Computed values

compound & symmetry & method & remark & formation energy [eV atom⁻¹] \\
\hline
N$_6$Ta$_5$V & P$\bar{6}$, hexagonal & rSCAN & doubtful: it includes the strain energy of another functional's geometry & -1.34 \\
TaW2ReS8 & P2/m & r2SCAN+rVV10 & doubtful: it includes the strain energy of another functional's geometry & -0.72 \\